Simulation summary

[r2SCAN0] K₃Mg₂F₇ [#139], -2% (001) biaxial strain: calculated band-gap energy = 10.5 eV
[rev-vdW-DF2] Cd2Al2S2Se3 [P-3m1]: directionally averaged hole effective mass (harmonic mean) = 0.415 m_0
[optB88-vdW] CsRb3P2Br10 [Pmm2]: directionally averaged hole effective mass (harmonic mean) = 1.994 m_0
[SevenNet-0 (machine-learned potential)] Zr2InN [P63/mmc], -1.6% biaxial strain in the (0001) plane: V/N = 18 Å³ per atom